Computed values

Formula & Symmetry & Functional & Remark & Result \\
\hline
MgGeSbAs & I2$_1$2$_1$2$_1$, no. 24 & PET-OMat-S+D3(BJ) (machine-learned potential) & - & VRH shear modulus G 19.36 GPa; Young's modulus (Voigt–Reuss–Hill average) 51.21 GPa; highest Gamma-point phonon wavenumber of the calculated cell 283.0 cm⁻¹; ΔE$_{mix}$ vs. I$\bar{4}$2d MgGeAs$_2$ and I$\bar{4}$2d MgGeSb$_2$ 16.71 meV atom⁻¹; Hill-averaged Poisson ratio 0.322; polycrystalline longitudinal sound velocity 4.091 km s⁻¹ \\
H$_8$N$_2$IBr & P4mm, no. 99 & vdW-DF2 & - & VRH shear modulus G 6.66 GPa; Young's modulus (Voigt–Reuss–Hill average) 16.90 GPa; ΔE$_{mix}$ vs. P4/nmm H$_4$NI and P4/nmm H$_4$NBr 3.629 meV atom⁻¹; Hill-averaged Poisson ratio 0.270 \\
Cu$_4$ZnHgGe$_2$Se$_6$Te$_2$ & Amm2, no. 38 & PET-OMat-S (machine-learned potential) & - & VRH shear modulus G 20.83 GPa; Young's modulus (Voigt–Reuss–Hill average) 55.32 GPa; highest Gamma-point phonon wavenumber of the calculated cell 249.0 cm⁻¹; ΔE$_{mix}$ vs. Amm2 Cu$_2$HgGeSe$_3$Te and Amm2 Cu$_2$ZnGeSe$_3$Te 9.277 meV atom⁻¹; Hill-averaged Poisson ratio 0.328; polycrystalline longitudinal sound velocity 3.723 km s⁻¹ \\
Y$_7$Pd$_2$Se$_2$ (yttrium palladium selenide) & Imm2, no. 44 & MACE-MPA-0 (machine-learned potential) & - & VRH shear modulus G 27.51 GPa; Young's modulus (Voigt–Reuss–Hill average) 72.14 GPa; Hill-averaged Poisson ratio 0.311; polycrystalline longitudinal sound velocity 4.154 km s⁻¹; transverse sound velocity v$_t$ of the polycrystalline aggregate 2.174 km s⁻¹; Debye temperature Θ$_D$ from the average sound velocity 245.2 K \\
Ru-Fe-Ir compound Ru$_4$FeIr$_4$ & I4/mmm, no. 139 & DFT (r2SCAN) & doubtful & VRH shear modulus G 188.2 GPa; Young's modulus (Voigt–Reuss–Hill average) 471.5 GPa; elastic constant C$_{11}$ 596.2 GPa; elastic constant C$_{12}$ 134.9 GPa; elastic constant C$_{13}$ 224.4 GPa; elastic constant C$_{33}$ 501.0 GPa \\
Pd8InAl2 & C2/m & PET-OMat-S (machine-learned potential) & - & VRH shear modulus G 40.91 GPa; Young's modulus (Voigt–Reuss–Hill average) 112.0 GPa; Hill-averaged Poisson ratio 0.368; polycrystalline longitudinal sound velocity 4.448 km s⁻¹; transverse sound velocity v$_t$ of the polycrystalline aggregate 2.030 km s⁻¹; Debye temperature Θ$_D$ from the average sound velocity 273.1 K \\
rock-salt strontium polonide & - & DFT (r2SCAN) & - & VRH shear modulus G 19.76 GPa; Young's modulus (Voigt–Reuss–Hill average) 48.91 GPa; elastic constant C$_{11}$ 73.34 GPa; elastic constant C$_{12}$ 9.96 GPa; elastic constant C$_{44}$ 14.26 GPa; Hill-averaged Poisson ratio 0.238 \\
BaSbAsP & Cm, no. 8 & PET-OMAD-S (machine-learned potential) & - & VRH shear modulus G 19.05 GPa; Young's modulus (Voigt–Reuss–Hill average) 48.52 GPa; highest Gamma-point phonon wavenumber of the calculated cell 417.0 cm⁻¹; ΔE$_{mix}$ vs. C2/m BaAs$_2$P and C2/m BaSb$_2$P 14.03 meV atom⁻¹; Hill-averaged Poisson ratio 0.274; polycrystalline longitudinal sound velocity 3.398 km s⁻¹ \\
Fe-Pd-Ni compound FePd$_2$Ni$_6$ & C2/m, no. 12 & EAM (force field) & - & VRH shear modulus G 56.08 GPa; Young's modulus (Voigt–Reuss–Hill average) 149.7 GPa; Hill-averaged Poisson ratio 0.335; polycrystalline longitudinal sound velocity 4.856 km s⁻¹; transverse sound velocity v$_t$ of the polycrystalline aggregate 2.422 km s⁻¹; Debye temperature Θ$_D$ from the average sound velocity 353.5 K \\
Pt$_2$PTe$_3$ & P$\bar{3}$m1, no. 164 & MACE-MPA-0 (machine-learned potential) & - & VRH shear modulus G 11.70 GPa; Young's modulus (Voigt–Reuss–Hill average) 30.10 GPa; elastic constant C$_{11}$ 109.2 GPa; elastic constant C$_{12}$ 49.72 GPa; elastic constant C$_{13}$ 18.30 GPa; elastic constant C$_{33}$ 6.00 GPa \\
Rh3Ni & I4/mmm & DFT (r2SCAN) & doubtful & VRH shear modulus G 133.1 GPa; Young's modulus (Voigt–Reuss–Hill average) 340.2 GPa; elastic constant C$_{11}$ 378.6 GPa; elastic constant C$_{12}$ 201.2 GPa; elastic constant C$_{13}$ 188.1 GPa; elastic constant C$_{33}$ 391.3 GPa \\
Ga$_3$Al$_5$As$_6$Sb$_2$ & R3m, no. 160 & BEEF-vdW & - & VRH shear modulus G 34.45 GPa; Young's modulus (Voigt–Reuss–Hill average) 85.87 GPa; elastic constant C$_{11}$ 107.0 GPa; elastic constant C$_{12}$ 34.30 GPa; elastic constant C$_{13}$ 26.78 GPa \\
CsZnCd3PAs2 & Fmmm & SevenNet-l3i5 (machine-learned potential) & - & VRH shear modulus G 10.77 GPa; Young's modulus (Voigt–Reuss–Hill average) 28.32 GPa; highest Gamma-point phonon wavenumber of the calculated cell 222.3 cm⁻¹; Hill-averaged Poisson ratio 0.315; polycrystalline longitudinal sound velocity 2.688 km s⁻¹; transverse sound velocity v$_t$ of the polycrystalline aggregate 1.397 km s⁻¹ \\
Fe$_3$CuSb$_4$Te$_4$ & Pm, no. 6 & PET-OMat-S (machine-learned potential) & not the ground state & VRH shear modulus G 8.49 GPa; Young's modulus (Voigt–Reuss–Hill average) 23.68 GPa; highest Gamma-point phonon wavenumber of the calculated cell 215.0 cm⁻¹; ΔE$_{mix}$ vs. Pnma CuSbTe and Pnma FeSbTe 4.355 meV atom⁻¹; Hill-averaged Poisson ratio 0.395; polycrystalline longitudinal sound velocity 2.909 km s⁻¹ \\
Ti2FeIr2PdZnGa & I2_12_12_1 & MACE-MPA-0 (machine-learned potential) & - & VRH shear modulus G 52.52 GPa; Young's modulus (Voigt–Reuss–Hill average) 143.9 GPa; highest Gamma-point phonon wavenumber of the calculated cell 264.6 cm⁻¹; ΔE$_{mix}$ vs. P$\bar{4}$m2 Ti$_2$FeIr$_2$PdZn$_2$ and P$\bar{4}$m2 Ti$_2$FeIr$_2$PdGa$_2$ -5.172 meV atom⁻¹; Hill-averaged Poisson ratio 0.370; polycrystalline longitudinal sound velocity 4.721 km s⁻¹ \\
BaMgLa2O5 & Immm & DFT (PBEsol) & - & VRH shear modulus G 55.55 GPa; Young's modulus (Voigt–Reuss–Hill average) 143.9 GPa; Hill-averaged Poisson ratio 0.295; polycrystalline longitudinal sound velocity 5.509 km s⁻¹; transverse sound velocity v$_t$ of the polycrystalline aggregate 2.970 km s⁻¹; Debye temperature Θ$_D$ from the average sound velocity 398.3 K \\
Au8Ag3Ga2 & Cmmm & PET-OMat-S (machine-learned potential) & - & VRH shear modulus G 20.26 GPa; Young's modulus (Voigt–Reuss–Hill average) 56.67 GPa; Hill-averaged Poisson ratio 0.399; polycrystalline longitudinal sound velocity 2.987 km s⁻¹; transverse sound velocity v$_t$ of the polycrystalline aggregate 1.227 km s⁻¹; Debye temperature Θ$_D$ from the average sound velocity 154.0 K \\
SrCaCo$_4$GaB$_3$ & C2, no. 5 & MACE-MPA-0 (machine-learned potential) & - & VRH shear modulus G 40.63 GPa; Young's modulus (Voigt–Reuss–Hill average) 108.7 GPa; highest Gamma-point phonon wavenumber of the calculated cell 568.4 cm⁻¹; Hill-averaged Poisson ratio 0.338; polycrystalline longitudinal sound velocity 5.522 km s⁻¹; transverse sound velocity v$_t$ of the polycrystalline aggregate 2.730 km s⁻¹ \\
Y$_3$Sc$_3$RhPbSi & P$\bar{6}$, no. 174 & PET-OMAD-S (machine-learned potential) & - & VRH shear modulus G 36.67 GPa; Young's modulus (Voigt–Reuss–Hill average) 93.46 GPa; highest Gamma-point phonon wavenumber of the calculated cell 238.4 cm⁻¹; ΔE$_{mix}$ vs. P$\bar{6}$2m Y$_3$Sc$_3$RhSi$_2$ and P$\bar{6}$2m Y$_3$Sc$_3$RhPb$_2$ 3.816 meV atom⁻¹; Hill-averaged Poisson ratio 0.275; polycrystalline longitudinal sound velocity 4.473 km s⁻¹ \\
YSc$_5$P$_6$ (yttrium scandium phosphide) & C2/m, no. 12 & PET-MAD-S 1.6 (machine-learned potential) & - & VRH shear modulus G 70.71 GPa; Young's modulus (Voigt–Reuss–Hill average) 169.6 GPa; Hill-averaged Poisson ratio 0.199; polycrystalline longitudinal sound velocity 7.296 km s⁻¹; transverse sound velocity v$_t$ of the polycrystalline aggregate 4.470 km s⁻¹; Debye temperature Θ$_D$ from the average sound velocity 545.5 K \\
InGaAlSb$_3$ (indium gallium aluminum antimonide) & P3m1, no. 156 & DFT (PBEsol) & - & VRH shear modulus G 25.14 GPa; Young's modulus (Voigt–Reuss–Hill average) 64.27 GPa; elastic constant C$_{11}$ 85.47 GPa; elastic constant C$_{12}$ 32.34 GPa; elastic constant C$_{13}$ 26.74 GPa \\
ordered Al$_{0.25}$In$_{0.75}$N & Pm$\bar{3}$m, no. 221 & DFT (r2SCAN) & - & VRH shear modulus G 122.8 GPa; Young's modulus (Voigt–Reuss–Hill average) 306.2 GPa; Hill-averaged Poisson ratio 0.246; polycrystalline longitudinal sound velocity 6.956 km s⁻¹; transverse sound velocity v$_t$ of the polycrystalline aggregate 4.035 km s⁻¹; Debye temperature Θ$_D$ from the average sound velocity 586.2 K \\
Cd$_6$ZnSe$_3$Te$_4$ & Cm, no. 8 & PET-OMat-S (machine-learned potential) & - & VRH shear modulus G 15.42 GPa; Young's modulus (Voigt–Reuss–Hill average) 40.92 GPa; Hill-averaged Poisson ratio 0.327 \\
Ir$_2$Bi$_2$TeS & P2$_1$, no. 4 & PET-OMAD-S (machine-learned potential) & - & VRH shear modulus G 69.41 GPa; Young's modulus (Voigt–Reuss–Hill average) 176.1 GPa; highest Gamma-point phonon wavenumber of the calculated cell 297.6 cm⁻¹; ΔE$_{mix}$ vs. P213 IrBiTe and P213 IrBiS 58.35 meV atom⁻¹; Hill-averaged Poisson ratio 0.268; polycrystalline longitudinal sound velocity 4.194 km s⁻¹ \\
Zr5Sc3Pb8 & Cm & PET-OMAD-S (machine-learned potential) & - & VRH shear modulus G 23.33 GPa; Young's modulus (Voigt–Reuss–Hill average) 63.73 GPa; highest Gamma-point phonon wavenumber of the calculated cell 199.0 cm⁻¹; Hill-averaged Poisson ratio 0.366; polycrystalline longitudinal sound velocity 3.378 km s⁻¹; transverse sound velocity v$_t$ of the polycrystalline aggregate 1.553 km s⁻¹ \\
WMoAl2N4 & P3m1 & DFT (PBEsol) & - & VRH shear modulus G 100.8 GPa; Young's modulus (Voigt–Reuss–Hill average) 266.1 GPa; elastic constant C$_{11}$ 376.3 GPa; elastic constant C$_{12}$ 165.5 GPa; elastic constant C$_{13}$ 153.2 GPa; elastic constant C$_{33}$ 536.2 GPa \\
SnGe$_2$SiSe$_4$S$_4$ & P2, no. 3 & DFT (PBEsol) & - & VRH shear modulus G 11.97 GPa; Young's modulus (Voigt–Reuss–Hill average) 29.65 GPa; highest Gamma-point phonon wavenumber of the calculated cell 514.9 cm⁻¹; ΔE$_{mix}$ vs. P2 SnGe$_2$SiSe$_8$ and P2 SnGe$_2$SiS$_8$ 4.279 meV atom⁻¹; Hill-averaged Poisson ratio 0.238; polycrystalline longitudinal sound velocity 2.972 km s⁻¹ \\
Ba2Y2Te3SeH2 & Fmmm & PET-OMAD-S (machine-learned potential) & - & VRH shear modulus G 25.79 GPa; Young's modulus (Voigt–Reuss–Hill average) 64.36 GPa; highest Gamma-point phonon wavenumber of the calculated cell 1501 cm⁻¹; ΔE$_{mix}$ vs. P4/mmm BaYSe$_2$H and P4/mmm BaYTe$_2$H 8.582 meV atom⁻¹; Hill-averaged Poisson ratio 0.248; polycrystalline longitudinal sound velocity 3.831 km s⁻¹ \\
K$_4$Si$_2$AsP$_3$ & Cm, no. 8 & MACE-MPA-0+D3(BJ) (machine-learned potential) & - & VRH shear modulus G 11.54 GPa; Young's modulus (Voigt–Reuss–Hill average) 30.99 GPa; highest Gamma-point phonon wavenumber of the calculated cell 433.4 cm⁻¹; ΔE$_{mix}$ vs. Ibam K$_2$SiP$_2$ and Ibam K$_2$SiAs$_2$ 3.425 meV atom⁻¹; Hill-averaged Poisson ratio 0.343; polycrystalline longitudinal sound velocity 4.520 km s⁻¹ \\
WMo2Se6 & Cm & MACE-MPA-0+D3(BJ) (machine-learned potential) & - & VRH shear modulus G 35.37 GPa; Young's modulus (Voigt–Reuss–Hill average) 88.51 GPa; Hill-averaged Poisson ratio 0.251 \\
Pb$_6$Se$_5$S & P$\bar{6}$2m, no. 189 & DFT (r2SCAN) & - & VRH shear modulus G 24.83 GPa; Young's modulus (Voigt–Reuss–Hill average) 64.09 GPa; ΔE$_{mix}$ vs. P63/mmc PbS and P63/mmc PbSe 2.897 meV atom⁻¹; Hill-averaged Poisson ratio 0.291; polycrystalline longitudinal sound velocity 3.271 km s⁻¹; transverse sound velocity v$_t$ of the polycrystalline aggregate 1.777 km s⁻¹ \\
Ta5TiWCo5 & Cm & MACE-MPA-0 (machine-learned potential) & not the ground state; doubtful: it relaxed to a cell whose proportions differ from the given one's by over 8% & VRH shear modulus G 55.72 GPa; Young's modulus (Voigt–Reuss–Hill average) 154.0 GPa; highest Gamma-point phonon wavenumber of the calculated cell 239.2 cm⁻¹; ΔE$_{mix}$ vs. Immm Ti$_6$WCo$_5$ and Immm Ta$_6$WCo$_5$ -21.30 meV atom⁻¹; Hill-averaged Poisson ratio 0.382; polycrystalline longitudinal sound velocity 4.629 km s⁻¹ \\